DFT results

reaction of neutral HF with Si(OH)<sub>3</sub>-C<sub>6</sub>H<sub>5</sub> in water that breaks the Si-C bond (cluster model of an as-made or post-plasma low-k film), adduct-free direct pathway, 1 M etchant, 3 added explicit waters by ωB97M-V/SMD//B3LYP-D4 (remark: this method missed its lab check) → overall free-energy barrier ΔG‡ (25 °C, largest climb from the reactants or any earlier minimum) 126.1 kJ mol⁻¹, base-10 logarithm of the per-bond Eyring rate in s⁻¹ at 25 °C and an etchant concentration of 1 mol L⁻¹ -9.3, base-10 logarithm of the second-order rate constant per bond in L/(mol·s) from the Eyring equation at 25 °C and infinite dilution -9.3
initially bare ZrN(100), after replacing 4.8 N per nm² by 2 O each, removal of one surface atom as NO(g), 0.84 nm² cell by RPBE//r2SCAN+rVV10 (remark: not checked against measurements; a rebuilt layer, which a real surface needn't reach; an upper bound) → energy cost of removal at the easiest site found, with any ligands abstracted from the surface 8.44 eV